Calculated properties

Within r²SCAN, ZnSe (F-43m) at 6.25% Cu occupancy of the Zn site (1.4×10²¹ Cu atoms per cm³) (neutral dopants in a periodic supercell, undoped r2SCAN lattice parameters, without SOC) (remark: not checked against measurements; one dopant per cell can't show mixed charge states) is found to have a number of delocalised holes introduced per dopant of 1. GaP (F-43m) at 6.25% Ge occupancy of the P site (1.5×10²¹ Ge atoms per cm³) (neutral dopants in a periodic supercell, undoped r2SCAN lattice parameters, without SOC) was studied in HSE06 on r2SCAN geometries (remark: not checked against measurements), where its number of delocalised holes introduced per dopant equals 1 and its calculated bandgap of the undoped material equals 2.263 eV. Within r²SCAN, InAs (F-43m) with Hg on 6.25% of the In sites (1.1×10²¹ cm⁻³) (periodic array of neutral dopants, at the undoped r2SCAN+rVV10 lattice, no spin-orbit coupling) (remark: not checked against measurements) is found to have a number of delocalised holes introduced per dopant of 1.